Computed values

With transition-state theory on HSE06-D3(BJ)//r2SCAN+rVV10, we obtain for the etch step (*O)3SiCl + HCl(g) + H2O(g) → (*O)2SiCl2 + *OH + H2O(g) (HCl breaking the Si-O back bond, with H2O as the proton's relay) on hydroxylated (101) face of α-cristobalite (SiO2) bearing 4.9 Q³ silanols per nm² (1.63 nm² cell) (remark: r2SCAN+rVV10 missed its lab check on barriers; a higher saddle may lie on the way; a lower path may exist; a proton is already shared or passed in the adsorbed state) a log10 of the elementary-step rate constant in s⁻¹ from the adsorbed state at T = 25 °C of -23.4, a log10 of the elementary-step rate constant in s⁻¹ from the adsorbed state at T = 250 °C of -7.5 and a log10 of the elementary-step rate constant in s⁻¹ from the adsorbed state at T = 600 °C of 1.0.
Calculations on the reaction O-Sn(NMe2)3* + O3 → O-Sn(NMe2)2(NMeCH2-OOOH)* (oxidant's insertion; following O-H* + Sn(NMe2)4 → O-Sn(NMe2)3* + HNMe2; the grafted Sn is bonded to one O and one OH of the surface) on hydroxylated rutile-phase SnO2(110) bearing 4.7 terminal and 4.7 bridging OH groups per nm² (1.29 nm² cell) with transition-state theory on rev-vdW-DF2//r2SCAN+rVV10 (remark: not checked against measurements; one determinant describes ozone poorly; sensitive to the slab's thickness; the starting surface has a lower form) yield a log₁₀ of the first-order rate constant for crossing the barrier from an intermediate, in s⁻¹, at 100 °C of 7.1, a log₁₀ of the first-order rate constant for crossing the barrier from an intermediate, in s⁻¹, at 200 °C of 8.0, a log₁₀ of the first-order rate constant for crossing the barrier from an intermediate, in s⁻¹, at 300 °C of 8.6 and a log₁₀ of the first-order rate constant for crossing the barrier from an intermediate, in s⁻¹, at 400 °C of 9.0.
Calculations on the reaction Si-H* + SiH2Me2 → Si-SiHMe2* + H2 (ligand exchange on a hydrogen-ended surface) on H/Si(100)-(2×1) with one H at each end of every dimer (1.18 nm² cell) with transition-state theory on HSE06-D3(BJ)//r2SCAN+rVV10 with a CCSD(T) cluster correction (remark: not checked against measurements) yield a log10 surface reaction rate constant (s⁻¹, from the adsorbed state, 300 °C) of -9.8 and a log10 surface reaction rate constant (s⁻¹, from the adsorbed state, 400 °C) of -6.4.
Calculations on the reaction O-H* + WF6 → O-WF5* + HF (first ligand exchange) on β-Si3N4(0001) with respective OH and NH surface densities of 6.0 and 6.0 nm⁻² (1.50 nm² cell) with transition-state theory on HSE06-D3(BJ)//r2SCAN+rVV10 with a ωB97M-V cluster correction (remark: r2SCAN+rVV10 missed its lab check on barriers; a lower path may exist; other bonds change too) yield a log10 surface reaction rate constant (s⁻¹, from the adsorbed state, 100 °C) of -2.6, a log10 surface reaction rate constant (s⁻¹, from the adsorbed state, 200 °C) of 0.7, a log10 surface reaction rate constant (s⁻¹, from the adsorbed state, 300 °C) of 2.9 and a log10 surface reaction rate constant (s⁻¹, from the adsorbed state, 400 °C) of 4.4.
Calculations on the etch step (*N)(*O)2Si(NH2) + HF(g) + NH3(g) → (*O)2SiF(NH2) + *NH + NH3(g) (HF breaking the Si-N back bond, with NH3 as the proton's relay) on non-crystalline Si2N2O with functional groups at areal densities of 1.7 nm⁻² (NH2), 3.4 nm⁻² (OH) and 3.4 nm⁻² (NH) (at the Si that starts bonded to O at 1.63, O at 1.64, N at 1.71 and N at 1.72 Å, whose 1.72 Å bond breaks, 1.18 nm² cell) with transition-state theory on HSE06-D3(BJ)//r2SCAN+rVV10 (remark: r2SCAN+rVV10 missed its lab check on barriers; a higher saddle may lie on the way; a proton is already shared or passed in the adsorbed state; its edge-sharing tetrahedra may be unusually reactive; one patch of a glass that a learned potential made; one site of one small amorphous model; other bonds change too; the surface is metastable, as it has a lower form) yield a log10 of the elementary-step rate constant in s⁻¹ from the adsorbed state at T = 25 °C of -9.2, a log10 of the elementary-step rate constant in s⁻¹ from the adsorbed state at T = 250 °C of 0.5 and a log10 of the elementary-step rate constant in s⁻¹ from the adsorbed state at T = 600 °C of 5.8.
Calculations on the reaction CH3* + H* → CH4(g) (recombinative desorption) at two top atoms that face each other across a trough (In-CH3 and As-H) on otherwise bare InAs(110) (1.57 nm² cell) with transition-state theory on HSE06-D3(BJ)//r2SCAN+rVV10 (remark: r2SCAN+rVV10 missed its lab check on barriers) yield a log₁₀ of the first-order rate constant for barrier crossing at 400 °C, in s⁻¹ of 5.0, a log₁₀ of the first-order rate constant for barrier crossing at 550 °C, in s⁻¹ of 6.2 and a log₁₀ of the first-order rate constant for barrier crossing at 700 °C, in s⁻¹ of 7.1.
With transition-state theory on HSE06-D3(BJ)//r2SCAN+rVV10, we obtain for the reaction MeOH → OMe* + H* (dissociative adsorption) on bare Ge(100), with buckled dimers (p(2×2)) (1.28 nm² cell) (remark: r2SCAN+rVV10 missed its lab check on barriers) a log10 k_ads→TS (k in s⁻¹) at 300 °C of 4.8 and a log10 k_ads→TS (k in s⁻¹) at 400 °C of 6.0.
Calculations on the reaction CH2* → CH* + H* (decomposition of an adsorbed fragment; the group's H moves to a surface Ge atom that is two bonds from its site) bridging the two atoms of one dimer (Ge and Ge) on Ge/Si(001)-2×1 with its top layer made of Ge and nothing else adsorbed (2.36 nm² cell) with transition-state theory on HSE06-D3(BJ)//r2SCAN+rVV10 (remark: r2SCAN+rVV10 missed its lab check on barriers) yield a base-10 logarithm of the rate constant in s⁻¹ for crossing the activation barrier at 400 °C of -6.9, a base-10 logarithm of the rate constant in s⁻¹ for crossing the activation barrier at 600 °C of -2.2, a base-10 logarithm of the rate constant in s⁻¹ for crossing the activation barrier at 800 °C of 0.7 and a base-10 logarithm of the rate constant in s⁻¹ for crossing the activation barrier at 1000 °C of 2.7.
With transition-state theory on RPBE//r2SCAN+rVV10, we obtain for the reaction C5H5* → C5H4* + H* (ligand's decomposition on a metal; following CpH → C5H5* + H) on clean W(110) (1.13 nm² cell) a log₁₀ of the first-order rate constant for barrier crossing at 100 °C, in s⁻¹ of 2.8, a log₁₀ of the first-order rate constant for barrier crossing at 200 °C, in s⁻¹ of 5.0, a log₁₀ of the first-order rate constant for barrier crossing at 300 °C, in s⁻¹ of 6.5 and a log₁₀ of the first-order rate constant for barrier crossing at 400 °C, in s⁻¹ of 7.6.
With transition-state theory on rev-vdW-DF2//r2SCAN+rVV10, we obtain for the reaction NH2* → NH* + H* (ligand's decomposition on a metal; following NH3 → NH2* + H) on clean Ta(110) (1.23 nm² cell) (remark: not checked against measurements) a log₁₀ of the first-order rate constant for barrier crossing at 100 °C, in s⁻¹ of 11.0, a log₁₀ of the first-order rate constant for barrier crossing at 200 °C, in s⁻¹ of 11.2, a log₁₀ of the first-order rate constant for barrier crossing at 300 °C, in s⁻¹ of 11.4 and a log₁₀ of the first-order rate constant for barrier crossing at 400 °C, in s⁻¹ of 11.5.
With transition-state theory on RPBE//r2SCAN+rVV10, we obtain for the etch step *Al + *OH + HF(g) + HF(g) → *Al-F + HF(g) + H2O(g) (HF turning OH into H2O, with a second HF as the proton's relay) on AlN(10-10), with one OH on each top Al and one H on each top N (0.93 nm² cell) (remark: not checked against measurements; the surface is metastable, as it has a lower form) a log10 of the elementary-step rate constant in s⁻¹ from the adsorbed state at T = 25 °C of 3.6, a log10 of the elementary-step rate constant in s⁻¹ from the adsorbed state at T = 250 °C of 7.1 and a log10 of the elementary-step rate constant in s⁻¹ from the adsorbed state at T = 600 °C of 9.0.
Calculations on the reaction F* + BF2* → BF3 (ligand's removal by a reducing agent's fragment; following BF3 → BF2* + F*; the grafted B is bonded to one Pt of the surface) on bare Pt(111) (1.07 nm² cell) with transition-state theory on rev-vdW-DF2//r2SCAN+rVV10 (remark: not checked against measurements; its electronic state is in doubt; the saddle may be that of another motion) yield a log₁₀ of the first-order rate constant for barrier crossing at 100 °C, in s⁻¹ of 9.9, a log₁₀ of the first-order rate constant for barrier crossing at 200 °C, in s⁻¹ of 10.5, a log₁₀ of the first-order rate constant for barrier crossing at 300 °C, in s⁻¹ of 10.8 and a log₁₀ of the first-order rate constant for barrier crossing at 400 °C, in s⁻¹ of 11.0.